First-principles data

NbTa6W2 (Immm); r²SCAN; density of states within about 0.4 eV of the Fermi level: 1.025 states/eV per atom; energy of mixing from NbW8 and NbTa8 in the I4/mmm structure: -42.88 meV/atom
rhombohedral NbZrHf<sub>2</sub>N<sub>4</sub> (R-3m, no. 166), (11-20) facet, film 6.3 angstroms in thickness; MS-B86bl; work function: 2.87 eV
SrAg4Zn (P-6m2); HSE06; density of states within about 0.4 eV of the Fermi level: 0.328 states/eV per atom
trigonal SnV<sub>2</sub>O<sub>6</sub> (P-31m, no. 162); PBEsol+DMFT; largest lasting moment of a d shell in the paramagnet: 0.729 μB; largest instantaneous moment of a d shell: 1.560 μB